Calculated properties

Nb adatom on Mo(211) | RPBE (remark: the same calculation in r2SCAN+rVV10 missed its lab check on barriers) | hopping diffusion barrier in the easiest direction: 0.493 eV | hopping diffusion barrier in the second easiest direction: 2.286 eV | barrier for exchange with a surface atom: 1.153 eV
monoclinic ZrO2 [P21/c], Nb on Zr's site next to a vacancy of O, charge -2, spin 1/2, on the O site with 4 Zr at a mean 2.21 Å, about C1 symmetry, nucleus: Zr with 6 O at 2.02 to 2.35 Å, 3.13 Å from the atom with the most spin | PBEsol on HSE06 geometries (remark: hardly checked against measurements for such a metal; the isotropic part lacks core polarization) | axial ⁹¹Zr hyperfine coupling b (A∥ = a + 2b): -0.90 MHz
clean Cu(111) surface, surface Cu atom (bonded to 9 Cu, and to Cl and Al of the adsorbate; 0.1 Å above the adsorbate-free surface's top heavy atom; one of 2 alike) beside intact adsorbed AlMeCl2, surface concentration Γ = 1.14 nm⁻² | r²SCAN+rVV10 | shortest bond length Cu-Cu: 2.52 Å | longest bond length Cu-Cu: 2.57 Å | bond length Cu-Cl (to the adsorbate): 2.46 Å | bond length Cu-Al (to the adsorbate): 2.71 Å
gas-phase dissociative electron attachment e⁻ + BMe2(dmae) → BMe2 + dmae⁻, dmae: 2-dimethylaminoethoxo | ωB97M-V//ωB97X-D3(BJ) (remark: not checked against measurements) | thermochemical threshold energy at 0 K: 4.24 eV